10-cation-layer free-standing (110) slab of NaCl-type GaN (Fm-3m), bare
functional: r²SCAN+rVV10
remark: not checked against measurements
energy of the crystal that it was cut from relative to the bulk wurtzite (P63mc) phase: 867.8 meV per cation